hybrid DFT (HSE06) gives a near-interface C dangling bond with three Si back-bonds at SiO2 on both polar faces of 4H-SiC, in model 2 (0.9 Å into the 4H-SiC from interface 2, the C face, (000-1), of 4H-SiC against SiO2) (remark: one site in one model; this method failed its lab check) a transition level above valence band of 4H-SiC (0/-1) of 1.70 eV.
r2SCAN+rVV10 gives the reaction Si(nBu)(OH)3 → C4H11O3Si* + H* (by O-H scission, opening one of the surface's Si-O bonds; Si(nBu)(OH)3 = butyltrihydroxysilane) on OH-terminated amorphous SiO2 (4.1 OH nm⁻²) (1.45 nm² cell) (remark: this method missed its lab check on barriers; one patch of a glass that a learned potential made; the slab has a lower form) an activation barrier (from the adsorbed state) of 0.94 eV and a transition-state energy (relative to the separated reactants) of -0.44 eV.